Simulation summary

| crystal | symmetry | experiment | functional | E_f [eV per atom] |
|---|---|---|---|---|
| In2SnSe4 | P-42m, #111 | - | r2SCAN+rVV10 | -0.48 |
| In5AlCl8 | F-43m, #216 | - | r2SCAN+rVV10 | -1.20 |
| CsRb3In2Br6 | C2/m, #12 | - | r2SCAN+rVV10 | -1.54 |
| CsYAuTe3 | Cmcm | - | r2SCAN+rVV10 | -1.09 |
| NaMnS2 | Pmn21 | - | r2SCAN | -1.15 |
| La2GeS5 | P21/c | - | r2SCAN+rVV10 | -1.73 |
| Tl2CaCeS4 | P2/m, #10 | - | r2SCAN+rVV10 | -1.55 |
| ScZr2As2 | P4/mbm, #127 | - | r2SCAN | -1.19 |
| CaTeO3 (calcium tellurite) | P21/c, #14 | CaTeO3 (phase not stated): formation enthalpy = -1123 kJ/mol, or -2.328 eV/atom | r2SCAN | -2.12 |
| AcS2 | P21/c, #14 | - | r2SCAN+rVV10 | -2.20 |
| Tl2TbHoS4 | P2/m, #10 | - | r2SCAN+rVV10 | -1.74 |
| Ba2In3Sn | Pmm2, #25 | - | r2SCAN | -0.65 |
| RbTlTcBr6 | C2/c, #15 | - | r2SCAN+rVV10 | -0.96 |
| TlIn5Se7 | P21/m, #11 | - | r2SCAN+rVV10 | -0.68 |
| Ra3In4O9 | R-3m, #166 | - | r2SCAN | -2.18 |
| LaHoPdTe3 | P21/m, #11 | - | r2SCAN+rVV10 | -1.51 |
| CrCoAl5 | P4/mmm, #123 | - | r2SCAN | -0.25 |
| CaAs2I8 | P-1, #2 | - | r2SCAN+rVV10 | -0.62 |
| NiMnFeS3 | P21/m, #11 | - | r2SCAN+rVV10 | -0.57 |
| SrAg2Zn9 | R-3m | - | r2SCAN | -0.13 |
| K4CuZn3F12 | Im-3m, #229 | - | r2SCAN | -2.71 |
| YBiCr2O6 | R3, #146 | - | r2SCAN+U | -2.50 |
| MgMnV5O12 | P1, #1 | - | r2SCAN+U | -2.44 |
| CsLiHgSe2 | I-4m2, #119 | - | r2SCAN+rVV10 | -1.06 |
| La5V3O7Se6 | Pmmn, #59 | - | r2SCAN | -2.69 |
| Cs2TlRuCl6 | Fm-3m | - | r2SCAN+rVV10 | -1.56 |
| CdFe2I2Br6 | P-3 | - | r2SCAN+U+rVV10 | -0.59 |
| K5Na3Br8 | R-3m | - | r2SCAN+rVV10 | -1.89 |
| Sr2Cu2CoAlO7 | Ima2 | - | r2SCAN+U | -2.08 |
| TlGeBr2Cl | Cm, #8 | - | r2SCAN+rVV10 | -0.82 |
| BaAlGe | P63/mmc, #194 | - | r2SCAN | -0.57 |
| C26H20Mn2N4O12P2 | P-1 | - | r2SCAN+rVV10 | -0.57 |